compound & case & functional & remark & result \\
\hline
O_i in a-In-Ga-Zn-O (In:Ga:Zn = 2:1:2) & at a site where it rests at charge 0 as a peroxide ion, with O bonded to Zn at 2.10 Å, In at 2.20 Å, In at 2.23 Å, and O bonded to In at 2.30 Å, In at 2.41 Å, In at 2.44 Å & DD-PBE0 & a learned potential made the glass; not checked against measurements, and a related check on crystals missed; a single hole may be bound too weakly; one site in one model & transition level below conduction band (0/-1) 0.66 eV; transition level below conduction band (-1/-2) 1.89 eV; transition level above valence band (0/-1) 2.57 eV; transition level above valence band (-1/-2) 1.34 eV \\
fluorine substituting for oxygen in amorphous indium gallium zinc oxide (In:Ga:Zn = 1:3:2) & O site, d(Ga–O) = 1.86, 1.89 Å and d(In–O) = 2.19 Å in the defect-free cell & HSE06 & a learned potential made the glass; not checked against measurements; one site in one model; one of its charges may have a lower form; includes a lasting rearrangement of the glass & transition level below conduction band (+1/-1) -0.27 eV \\
amorphous tin zinc oxide (Sn:Zn = 1:1 in atomic ratio) with interstitial hydrogen & 155-atom model no. 2 & HSE06 (relaxed in HSE06) & a learned potential made the glass; not checked against measurements; the RPA puts such levels lower in energy; corrected for the glass's own relaxation & transition level below conduction band (+1/-1, between each charge's most stable site, counting only the hydride at -1) -0.89 eV \\
H_i in a-In-Hf-Zn-O (In:Hf:Zn = 3:1:2) & averaged across sites & HSE06 (relaxed in HSE06) & a learned potential made the glass; not checked against measurements; the RPA puts such levels lower in energy; some of its traps are shallow in r2SCAN, and may ionise in a larger cell & transition level below conduction band (+1/-1) -0.39 eV; transition level below conduction band (+1/-1, after any downhill hop at each charge) -0.40 eV \\